DFT results

MS-B86bl run on Co3 Fe4, slab model of the (001) surface, about 10 Å thick ({100} on the underlying cubic axes) finished: electronic DOS in a window of about ±0.2 eV centered on the Fermi energy = 0.818 states/eV per atom, spin polarisation in the vicinity of the Fermi level = -62.59 %, maximum local spin moment = 3.096 μ_B
PBEsol run on wolframite-type FeMoO4, (001)-oriented surface, 9.8 Å film finished: electronic DOS in a window of about ±0.2 eV centered on the Fermi energy = 0.395 states/eV per atom, spin polarisation in the vicinity of the Fermi level = -99.95 %, maximum local spin moment = 3.445 μ_B
rev-vdW-DF2 run on RhAl3 in P63/mmc, (0001) surface, 15.5 Å film finished: electronic DOS in a window of about ±0.2 eV centered on the Fermi energy = 0.477 states/eV per atom
r2SCAN run on Cu1 Ru1 in #187, (11-20)-oriented surface, 6.5 Å film finished: electronic DOS in a window of about ±0.2 eV centered on the Fermi energy = 0.909 states/eV per atom
PBEsol run on Ba1 Co1 O2 in #152, (10-10)-oriented surface, 6.6 Å film finished: electronic DOS in a window of about ±0.2 eV centered on the Fermi energy = 0.498 states/eV per atom, spin polarisation in the vicinity of the Fermi level = -92.44 %, maximum local spin moment = 2.222 μ_B
PBEsol run on Ag1 Au3 in #187, (11-20)-oriented surface, 5.7 Å film finished: electronic DOS in a window of about ±0.2 eV centered on the Fermi energy = 0.358 states/eV per atom
r2SCAN-L run on Al3 Ir1 Ni2 Y3 in #189 finished: electronic DOS in a window of about ±0.2 eV centered on the Fermi energy = 0.806 states/eV per atom
r2SCAN+SOC run on Pd5Se in C2/m, (100) surface, 7.7 Å film finished: electronic DOS in a window of about ±0.2 eV centered on the Fermi energy = 0.876 states/eV per atom
PBEsol run on As1 Pd3 Se1 in #12 finished: electronic DOS in a window of about ±0.2 eV centered on the Fermi energy = 0.565 states/eV per atom
HSE06 run on Co4 Fe1 Pt1, slab model of the (10-10) surface, about 10 Å thick finished: electronic DOS in a window of about ±0.2 eV centered on the Fermi energy = 0.307 states/eV per atom, spin polarisation in the vicinity of the Fermi level = -31.26 %, maximum local spin moment = 3.354 μ_B
MS-B86bl run on LaRuZn in P-62m, (10-10) surface, 6.0 Å film finished: electronic DOS in a window of about ±0.2 eV centered on the Fermi energy = 0.503 states/eV per atom
PBEsol run on Au1 Zn2 Zr1 in #216 finished: electronic DOS in a window of about ±0.2 eV centered on the Fermi energy = 0.360 states/eV per atom, average Fermi velocity = 6.297 10⁵ m/s, Voigt–Reuss–Hill shear modulus = 26.25 GPa, Young's modulus E in the Hill approximation = 73.86 GPa, C11 = 147.2 GPa, C12 = 125.3 GPa
TM run on Al3 Cr1 in #194, (0001)-oriented surface, 9.1 Å film finished: electronic DOS in a window of about ±0.2 eV centered on the Fermi energy = 0.570 states/eV per atom, spin polarisation in the vicinity of the Fermi level = 1.49 %, maximum local spin moment = 2.464 μ_B
r2SCAN+D3(BJ)-ATM run on C1 O2 Ti6 in #58, (001)-oriented surface, 8.9 Å film finished: electronic DOS in a window of about ±0.2 eV centered on the Fermi energy = 0.793 states/eV per atom
LDA run on Au3 Ga1 Mg4 in #123, (110)-oriented surface, 6.9 Å film (remark: doubtful) finished: electronic DOS in a window of about ±0.2 eV centered on the Fermi energy = 0.344 states/eV per atom
HSE06 run on LaSc2Al3 in P4/mmm, (110) surface, 9.8 Å film finished: electronic DOS in a window of about ±0.2 eV centered on the Fermi energy = 0.317 states/eV per atom
optB88-vdW run on Rh2 Y2 Zn1 in #15, (100)-oriented surface, 9.5 Å film finished: electronic DOS in a window of about ±0.2 eV centered on the Fermi energy = 0.637 states/eV per atom
vdW-DF3-opt1 run on Heusler ScPd2In, (110)-oriented surface, 4.6 Å film finished: electronic DOS in a window of about ±0.2 eV centered on the Fermi energy = 0.575 states/eV per atom
PBEsol run on Ir1 Ru2 Sc3 in #123 finished: electronic DOS in a window of about ±0.2 eV centered on the Fermi energy = 0.601 states/eV per atom, Voigt–Reuss–Hill shear modulus = 70.62 GPa, Young's modulus E in the Hill approximation = 185.9 GPa, C11 = 284.1 GPa, C12 = 110.4 GPa, C13 = 112.3 GPa
rev-vdW-DF2 run on Sr2Cu in I4/mmm finished: electronic DOS in a window of about ±0.2 eV centered on the Fermi energy = 1.022 states/eV per atom, average Fermi velocity = 3.832 10⁵ m/s
r2SCAN run on Hf2CSn in R3m, (11-20) surface, 4.9 Å film finished: electronic DOS in a window of about ±0.2 eV centered on the Fermi energy = 0.689 states/eV per atom
MS1 run on Ta1 Te6 Zr2 in #12, freestanding sheet, 2 layers finished: electronic DOS in a window of about ±0.2 eV centered on the Fermi energy = 0.448 states/eV per atom
HSE06 run on SrIrCoB2 in I-4m2, (100) surface, 3.7 Å film (remark: doubtful) finished: electronic DOS in a window of about ±0.2 eV centered on the Fermi energy = 0.431 states/eV per atom
HSE06 run on Ta2WB2, (100) film, about 12 Å thick (on the ordered crystal's own axes), with Ti for the outermost Ta finished: electronic DOS in a window of about ±0.2 eV centered on the Fermi energy = 0.356 states/eV per atom